Crystal  Space group  System  Functional  Remark  Result
the reaction SiCl2SiCl3* → SiCl3* + SiCl2* on Si-terminated NiSi2(111)  -  -  rev-vdW-DF2  this method missed its lab check; further bonds break past the saddle  Ea from the adsorbed reactant 0.56 eV
dipalladium silicide  P6̄2m, #189  Si-rich by 0.2 at.%  PBEsol + dilute-defect thermodynamics  the same calculation in r2SCAN missed its lab check on diffusion in compounds; the crystal distorts easily, so it may depend on the cell  total effective activation energy (vacancy formation plus migration) for diffusion perpendicular to the c axis by Pd vacancies at 300 °C 1.88 eV; effective activation energy for Pd interstitial-mediated diffusion in the basal plane at 300 °C (formation + migration) 1.45 eV
atomic O adsorbed on fluorinated bixbyite Y2O3(111), with 3.1 bridging F per nm²  -  adsorbate surface density 0.52 × 10¹⁸ m⁻²  r²SCAN+rVV10  -  shortest bond from adsorbate O to surface Y 2.30 angstrom; min d(O–O) (adsorbate–substrate) 1.50 angstrom
pair of neutral Rh and In atoms in vacuum  -  lowest state found, referenced to the free atoms  scalar-relativistic LDA  not checked against measurements  interaction potential at an internuclear distance of 1.4 Å 39.23 eV; interaction potential at an internuclear distance of 1.5 Å 23.70 eV; interaction potential at an internuclear distance of 1.6 Å 13.52 eV; interaction potential at an internuclear distance of 1.8 Å 2.591 eV; interaction potential at an internuclear distance of 2 Å -1.831 eV; interaction potential at an internuclear distance of 2.2 Å -3.388 eV
single In atom on suspended single-layer InSe with one V_Se in the top face  -  relaxed adsorption geometry, approach from above  r²SCAN+rVV10  -  In Bader charge 0.55 e; Hirshfeld spin moment of In 0.06 Bohr magnetons; total spin moment of the cell 1 Bohr magnetons; nearest-neighbour In–Se distance 2.98 angstrom; nearest-neighbour In-In distance 3.37 angstrom
α-cristobalite SiO₂ (101) with silanol number αOH = 4.9 nm⁻² (single silanols)  -  Cl atom (bonded to In; accepting an H bond from O; one of 3 alike) of intact adsorbed InCl3, adsorbed at a surface density of 0.61 × 10¹⁴ per cm²  r²SCAN ΔSCF on r²SCAN+rVV10 geometries  its lab check passed, but had no case like this  Cl 2p3/2 XPS binding energy referred to the vacuum level of the surface before adsorption and calibrated to a single measured peak 204.89 eV
clean (110) surface of NiAl  -  surface Al atom (bonded to 6 Ni and 4 Al, and to S of the adsorbate; level with the adsorbate-free surface's top heavy atom; one of 2 alike) beside adsorbed atomic S, adsorbed at a surface density of 1.08 × 10¹⁴ per cm²  RPBE ΔSCF on r²SCAN+rVV10 geometries  its lab check passed, but had no case like this  Al 2p3/2 BE shift from the substrate signal 0.33 eV
Mo(110), with half a layer of O in threefold hollows (2×1)  -  Cl atom (bonded to Al, and to 2 Mo of the surface) of intact adsorbed AlMe2Cl, coverage 0.89 per nm²  PBEsol ΔSCF on r²SCAN+rVV10 geometries  not checked against measurements; at best metastable, as a reacted form is lower  core-level Cl 2p3/2 binding-energy shift (relative to Cl bonded to Al in gaseous AlMe2Cl, after adding the adsorbate-free surface's work function) -1.01 eV
Al3Ti  I4/mmm  interstitial N, D022 structure  r²SCAN + defect scattering theory  not checked against measurements  direction-averaged residual resistivity per atomic percent in the dilute limit 8.71 μΩ cm per at.%; dilute-limit defect resistivity per at.% for current along a 7.85 μΩ cm per at.%; Δρ0,c per at.% in the dilute limit 10.4 μΩ cm per at.%
bare TiN(100)  -  ordered monolayer of the phosphonic acid C6H7O3P (R-PO(OH)2 → RPO3H* + ½ H2, R = phenyl), 4.48 molecules per nm², 2 per cell  r²SCAN+rVV10 on rev-vdW-DF2 geometries  this kind of calculation missed its lab check; such changes were mostly too negative  work function change upon coating 0.21 eV
hafnium(III) nitride  Fm3̄m, #225  solute Al atoms, chemical potentials bounded by the elemental phases or spontaneous vacancy formation, competing compounds not considered  PBEsol on r²SCAN geometries  the same calculation in r2SCAN missed its lab check  equilibrium activation energy for diffusion by the Hf vacancy mechanism, relative to its most stable site (Hf-rich limit) 6.11 eV; equilibrium activation energy for diffusion by the N vacancy mechanism, relative to its most stable site (Hf-rich limit) 5.89 eV; equilibrium activation energy for diffusion by the Hf vacancy mechanism, relative to its most stable site (N-rich limit) 4.21 eV; equilibrium activation energy for diffusion by the N vacancy mechanism, relative to its most stable site (N-rich limit) 11.58 eV
Al(C2H5)3 adsorbed on Al/Sc-terminated Al3Sc(111)  -  -  rev-vdW-DF2  this method missed its lab check on binding energies  adsorption free energy in the harmonic approximation at 200 °C and 10 Pa -0.04 eV; adsorption free energy in the harmonic approximation at 300 °C and 10 Pa 0.25 eV; adsorption free energy in the harmonic approximation at 400 °C and 10 Pa 0.54 eV
near-interface oxygen vacancy in a-HfO₂/a-In₃GaZn₂O₈  -  0.5 angstroms inside the In₃GaZn₂O₈ (amorphous) from interface 2  TASK  one site in one model; one charge is only metastable; the defect moves or rebonds away from this site; a lower structure may be missing; the same calculation in HSE06 missed its lab check  (+2/+1) charge transition level above the VBM of amorphous In₃GaZn₂O₈ 3.49 eV
gas-phase reaction NH3 + cyclo[CH2SiH2CH2SiH2] → CH3SiH2CH2SiH2NH2  -  second reactant: a molecular model of a carbosilane ring of two Si; surface modeled: a low-k organosilicate  ωB97M-V//ωB97X-D3(BJ)  not checked against measurements  ΔH‡(298 K) relative to separated reactants on the singlet surface 129.5 kJ/mol
amorphous InGaZnO4 of low density (4.75 g/cm³)  -  O atom (neighbours Ga at 1.83 Å (which has 4 O), Zn at 2.00 Å (3 O), In at 2.09 Å (4 O); 2.55 Å from the defect) at interstitial H (charge 0; as H on metal; nearest metals In at 1.8 Å, Ga at 3.0 Å, Ga at 3.6 Å, Zn at 3.6 Å and Zn at 4.3 Å)  HSE06 on r²SCAN geometries  a learned potential made the glass; the structure isn't a minimum in HSE06; this form is never the stable one in HSE06  atomic s spin population ρs in the PAW sphere 0.006 electrons; atomic p spin population (PAW sphere) 0.188 electrons
wurtzite gallium mononitride  -  Hg_Ga defect, -1 charge state, 1 × 10²⁰ defects per cm³, excluding phonon scattering by free carriers  PBEsol (partly with r²SCAN force constants) + T-matrix and Boltzmann transport  the same calculation in r2SCAN missed its lab check on dopants that give free carriers; the defect's scattering is probably a little low; from a small supercell, whose images affect the defect strongly  average inverse relaxation time for phonon-defect scattering at 1 THz 0.42 ns⁻¹; average inverse relaxation time for phonon-defect scattering at 1.5 THz 6.8 ns⁻¹; average inverse relaxation time for phonon-defect scattering at 2 THz 310 ns⁻¹; average inverse relaxation time for phonon-defect scattering at 3 THz 37 ns⁻¹; average inverse relaxation time for phonon-defect scattering at 4 THz 36 ns⁻¹; average inverse relaxation time for phonon-defect scattering at 6 THz 54 ns⁻¹
the first intermediate in the aqueous cleavage of the Ge-O bond of Ge(OH)3-OGeH3 (a cluster model of GeO2) by F⁻  -  3 further explicit waters, etchant at 1 mol/L, associative path; at this point: adduct  B3LYP-D4/C-PCM  -  distance between the central Ge and the leaving O 1.856 angstrom; Ge–F bond distance (new bond) 1.890 angstrom; angle between the newly formed bond and the leaving-group bond 178 deg
amorphous In-Ga-Zn oxide (In:Ga:Zn = 2:1:2)  -  In atom (bonded to 6 O at 2.07 to 2.49 Å), defect-free, quenched sample 3  r2SCAN  such values missed their lab check, which had only other elements; a learned potential made the glass  ¹¹⁵In quadrupolar coupling constant C_Q -259 MHz; EFG tensor asymmetry 0.18
the gas-phase ion-pair formation e⁻ + GaF(NH2) → GaF⁺ + NH2⁻ + e⁻  -  -  CCSD(T)//ωB97X-D3(BJ)  not checked against measurements  thermodynamic energy threshold E_thr at 0 K 11.09 eV
zincite (zinc monoxide)  -  (F_O + Cu_Zn) complex, ground-state structure at each charge state q  HSE06  it may have changed its form; not checked against measurements  change in defect formation energy at -2% biaxial strain in the (001) plane for charge state 0 91 meV
zinc-blende carborundum  -  Ca_Si defect, 1 × 10^20 defects per cm^3, each with charge +1 and 3 unpaired electrons, no phonon scattering by free carriers  r²SCAN + T-matrix and Boltzmann transport  this method missed its lab check on dopants that give free carriers; the defect's scattering is probably a little low; leaves out scattering by the defect's spin or reorientation  mean phonon-defect scattering rate at 2 THz (force-constant perturbation only) 14 ns⁻¹; mean phonon-defect scattering rate at 3 THz (force-constant perturbation only) 85 ns⁻¹; mean phonon-defect scattering rate at 4 THz (force-constant perturbation only) 41 ns⁻¹; mean phonon-defect scattering rate at 6 THz (force-constant perturbation only) 84 ns⁻¹; mean phonon-defect scattering rate at 8 THz (force-constant perturbation only) 91 ns⁻¹; mean phonon-defect scattering rate at 12 THz (force-constant perturbation only) 130 ns⁻¹
pair of neutral N and Hf atoms in vacuum  -  lowest state found, referenced to the free atoms  scalar-relativistic CCSD(T)  not checked against measurements  interaction potential at an internuclear distance of 0.5 Å 750.3 eV; interaction potential at an internuclear distance of 0.6 Å 413.2 eV; interaction potential at an internuclear distance of 0.7 Å 232.1 eV
a-TiO₂ (4.1 OH/nm²)  -  reaction O-H* + HfCpCl3 → O-Hf(C5H5)Cl2* + HCl (HfCpCl3 = trichloro(cyclopentadienyl)hafnium), in-plane cell area 1.46 nm², pressure of the gas 10 Pa  transition-state theory on HSE06-D3(BJ)//r²SCAN+rVV10  r2SCAN+rVV10 missed its lab check on sticking probabilities; one patch of a glass that a learned potential made; with estimated vibrations  Arrhenius activation energy of the reaction from the adsorbed state at 250 °C 0.56 eV; log10 k_fwd (k_fwd in s⁻¹, adsorbed reactant) at 250 °C 7.7; log10 of the reverse rate constant in s⁻¹ at 250 °C 11.2; log10 of the reaction probability at 250 °C 0.0
CH₃C(CH₂)NC(a) → CH₃C(CH)NC(a) + H(a) on NiSi(111)-Ni/Si  -  -  r²SCAN+rVV10//rev-vdW-DF2  the same calculation in rev-vdW-DF2 missed its lab check; the surface itself rearranges; the barrier may be far too high, as the path may not begin at the reactant's lowest pose  Ea from the adsorbed reactant 1.54 eV
rhenium  P6₃/mmc, #194  twin-like I3 (T2) stacking fault on (0001) planes  LDA on r²SCAN geometries  not checked against measurements  planar fault energy 61.7 mJ/m²
H loss from NHCl₂⁺ to give NCl₂⁺ in the gas phase  -  -  ωB97M-V//ωB97X-D3(BJ)  not checked against measurements  dissociation energy (T = 0 K) 3.90 eV
gaseous NbO(OMe)3  -  -  PBE0-D3(BJ)  -  μ 0.75 D; E_HOMO -8.10 eV; calculated E_LUMO − E_HOMO 7.73 eV; vibrational zero-point energy 336.6 kJ/mol; S⦵(298 K) 462 J/(mol K); harmonic ν̃ of the most intense IR band 1155 cm⁻¹
cobalt disilicide  Fm3̄m, #225  freestanding (111) thin film (t = 1.84 nm), 18 atomic layers thick, terminated on each side by Si 0.77 Å above the next Co plane before relaxation, ordered top-side H adsorption at 8.2×10¹⁴ atoms/cm², [101̄] transport at 300 K  r2SCAN  not checked against measurements  ballistic Landauer conductance per width 16.4 G₀/nm; specific ballistic conductance Gb/A 0.690 ×10¹⁵ S/m²; bulk-normalized ballistic conductance per area 0.863; conductivity relative to bulk at the same constant relaxation time 0.675; ballistic conductance normalized to the clean-film value in the same crystallographic direction 0.843
β-Si₃N₄(0001) with surface group densities of 6.0 nm⁻² for NH₂ and 6.0 nm⁻² for NH  -  etch step (*N)2(*NH)SiF + HF(g) → (*N)2SiF2···*NH2 (HF adding across the Si-N back bond (to *NH); biaxially strained by -2%), 1.44 nm² supercell  transition-state theory on r²SCAN+rVV10  this method missed its lab check on barriers; a lower path may exist  log10 of the rate of passage through the TS in s⁻¹ per free site from the gas-phase reactant at 1 Torr and 25 °C -10.0; log10 of the rate of passage through the TS in s⁻¹ per free site from the gas-phase reactant at 1 Torr and 250 °C -4.7; log10 of the rate of passage through the TS in s⁻¹ per free site from the gas-phase reactant at 1 Torr and 600 °C -1.9; log10 k (k in s⁻¹, reaction from the adsorbed state, 25 °C) -8.5; log10 k (k in s⁻¹, reaction from the adsorbed state, 250 °C) 0.2; log10 k (k in s⁻¹, reaction from the adsorbed state, 600 °C) 4.7
gas-phase dissociation ZnCl(hfac)⁻ → ZnCl⁻ + hfac  -  hfac: hexafluoroacetylacetonato  ωB97M-V//ωB97X-D3(BJ)  not checked against measurements  dissociation energy (T = 0 K) 4.33 eV
an extra In atom in amorphous Ta36Si14N50  -  relaxed from the largest voids, mean over sites  r2SCAN  a learned potential made the glass  electrons lost by In at its resting site (Bader analysis) 0.81 e; V_Bader(In) at the energy minimum 16.8 Å³; m_In at the local minimum 0.0 Bohr magnetons; relaxed NN distance around In 2.23 angstrom
a single Mo adatom on Si(100)-(2×1), with one H on each dimer atom  -  including any reaction with the surface  PBEsol  the same calculation in r2SCAN+rVV10 missed its lab check; an atom lies within the surface; it reacts with the surface, and a lower structure may well be missing  binding energy relative to the free atom (positive = bound) 4.08 eV